Formula	Symmetry	Functional	Remark	net magnetization [μB per atom]
MnH(NH2)	Pma2	r²SCAN+rVV10	-	0.00
Tc2CoB2	Immm	DFT-r2SCAN	the magnetic order is undecided	0.02
Mg3SiO4F2	Pnma	DFT-r2SCAN	-	0.00
ZrCrAl	Cmcm	DFT-r2SCAN	-	0.00
NH4SF3	P-1	PBE+D3	-	0.00
AgWF8	P4/nmm	r²SCAN+U	-	0.00
NaBi2FeS5	P2/m	DFT-r2SCAN	-	0.00
CuS (cupric sulfide)	Pm-3m	DFT-PBE	-	0.00